Crystal, Case, Theory, Remark, Result
Nb_6 on clean RuAl(110), "best structure from the search, no reaction with the substrate", RPBE, the same calculation in r2SCAN+rVV10 missed its lab check, "cluster binding energy per atom vs. separated adatoms on the surface (positive = bound) 0.06 eV; adatom detachment energy (one atom, final state an isolated adatom) 0.13 eV; energy per atom relative to the bulk metal 0.45 eV; E_b/n relative to isolated gas-phase atoms (positive = bound) 5.93 eV; dissociation energy into adsorbed 4-atom and 2-atom clusters 0.85 eV; dissociation energy into adsorbed 3-atom and 3-atom clusters 0.64 eV"
cluster of 6 Fe atoms on α-cristobalite SiO₂(101) with 4.9 surface F per nm², "best structure from the search, no reaction with the substrate", HSE06+D3(BJ)//r²SCAN+rVV10, the same calculation in r2SCAN+rVV10 missed its lab check, cluster binding energy per atom vs. separated adatoms on the surface (positive = bound) 1.50 eV; E_b/n relative to isolated gas-phase atoms (positive = bound) 1.72 eV
"a 3-atom Au cluster on Si(111), with one CH3 on each top Si atom", "lowest form found, unreacted with the surface", r²SCAN+rVV10, this method missed its lab check; may include a change of the surface itself; an atom lies within the surface; includes the cost of raising sunken adatoms to the surface; the intact adatom is only metastable; rests on an intact structure that is metastable against reacting with the surface, "cluster binding energy per atom vs. separated adatoms on the surface (positive = bound) 1.01 eV; adatom detachment energy (one atom, final state an isolated adatom) 1.04 eV"
a 5-atom Pt cluster on β-Si3N4(10-10) with 4.5 NH2 and 4.5 NH per nm², "lowest form found, unreacted with the surface", r²SCAN+rVV10, this method missed its lab check; an atom lies within the surface; may include a change of the surface itself; a lower flat form between the capping groups may have been missed; the flat form isn't level, cluster binding energy per atom vs. separated adatoms on the surface (positive = bound) 1.48 eV
a 5-atom Zn cluster on Co(0001), "lowest form found, unreacted with the surface", r²SCAN+rVV10, "this method missed its lab check; a larger cell may hold a lower, longer shape; the program warned about an electronic state", "cluster binding energy per atom vs. separated adatoms on the surface (positive = bound) 0.12 eV; adatom detachment energy (one atom, final state an isolated adatom) 0.34 eV; energy per atom relative to the bulk metal -0.20 eV; E_b/n relative to isolated gas-phase atoms (positive = bound) 1.88 eV; dissociation energy into adsorbed 3-atom and 2-atom clusters 0.50 eV"
supported 3-atom Sb cluster on adsorbate-free C54-TiSi₂(001), "lowest energy found, reactions with the surface allowed", r²SCAN+rVV10, "this method missed its lab check; it reacts with the surface, and a lower structure may well be missing; the thin slab distorts; the surface is metastable, as it has a lower form", cluster binding energy per atom vs. separated adatoms on the surface (positive = bound) -0.41 eV; E_b/n relative to isolated gas-phase atoms (positive = bound) 3.77 eV
a 2-atom Cu cluster on bare IrO2(110), "lowest form found, unreacted with the surface", r²SCAN+rVV10, this method missed its lab check; may include a change of the surface itself; the thin slab distorts, "cluster binding energy per atom vs. separated adatoms on the surface (positive = bound) 0.45 eV; adatom detachment energy (one atom, final state an isolated adatom) 0.90 eV"
a 3-atom Al cluster on bare InP(110), "lowest form found, unreacted with the surface", r²SCAN+rVV10, this method missed its lab check; may include a change of the surface itself; the intact adatom is only metastable; the flat form isn't level, "cluster binding energy per atom vs. separated adatoms on the surface (positive = bound) 0.29 eV; adatom detachment energy (one atom, final state an isolated adatom) 0.64 eV"
Bi_2 on clean GaN(10-10), "best structure from the search, no reaction with the substrate", r²SCAN+rVV10, this method missed its lab check, "cluster binding energy per atom vs. separated adatoms on the surface (positive = bound) 0.66 eV; adatom detachment energy (one atom, final state an isolated adatom) 1.31 eV; E_b/n relative to isolated gas-phase atoms (positive = bound) 2.76 eV"
Nb_n cluster (n = 4) adsorbed on a 1T-phase HfS₂ monolayer, "best structure from the search, no reaction with the substrate", HSE06+D3(BJ)//r²SCAN+rVV10, the same calculation in r2SCAN+rVV10 missed its lab check; rests on an intact structure that is metastable against reacting with the surface; the program warned about an electronic state, cluster binding energy per atom vs. separated adatoms on the surface (positive = bound) 0.23 eV; E_b/n relative to isolated gas-phase atoms (positive = bound) 4.91 eV; dissociation energy into adsorbed 2-atom and 2-atom clusters 1.08 eV
Zn_3 on clean RuO₂(110), "best structure from the search, no reaction with the substrate", GGA-PBEsol, "the same calculation in r2SCAN+rVV10 missed its lab check; a much lower form may have been missed; the slab's magnetism may be an artefact; the heaped form may be barely stable, or a saddle", "cluster binding energy per atom vs. separated adatoms on the surface (positive = bound) 0.46 eV; adatom detachment energy (one atom, final state an isolated adatom) 0.20 eV; energy per atom relative to the bulk metal -0.08 eV; E_b/n relative to isolated gas-phase atoms (positive = bound) 1.66 eV"
Mg3 cluster adsorbed on monolayer MoSe₂, "best structure from the search, no reaction with the substrate", r²SCAN+rVV10, this method missed its lab check, "cluster binding energy per atom vs. separated adatoms on the surface (positive = bound) 0.36 eV; adatom detachment energy (one atom, final state an isolated adatom) 0.68 eV; energy per atom relative to the bulk metal 1.04 eV; E_b/n relative to isolated gas-phase atoms (positive = bound) 0.78 eV"